Calculated properties

formula  system  method  remark  log10 diffusion coefficient (cm²/s) of the defect with charge +1 at T = 100 °C
interstitial H in a-InGaZnO4 at a reduced density of 5.24 g/cm³  structure 6, 168 atoms per cell  HSE06 (relaxed in HSE06) + transition-state theory with r2SCAN prefactors  a learned potential made the glass; the activation energy is too high, to judge by measurements  -20.5